First-principles data

orthorhombic SiC [Imm2], neutral C vacancy, -3% biaxial strain in the (110) plane, 32-atom supercell by WC -> calculated largest E_g near the Fermi energy 1.047 eV, calculated E_gap (HOMO-LUMO) 0.000 eV; vs expt.: undoped SiC (6H, P63mc): band gap 3.0 eV (300 K)
(11-20)-oriented rhombohedral ZnSiN2 surface [R3m], film 9.2 angstroms in thickness by DFT (PBE) -> mean nearest-neighbour (NN) spacing 1.771 angstrom, film thickness measured between the outermost atomic centers 8.518 angstrom, min. internuclear distance 1.644 angstrom